Simulation summary

With DFT-r2SCAN, we obtain for Bi at the Σ3 (112)[1-10] symmetric tilt grain boundary in fcc Cu (substituting on the most open Cu site, one solute atom per 0.63 nm²) (remark: this method missed its lab check) an E_seg relative to a substitutional site in bulk Cu (negative if bound) of -0.58 eV.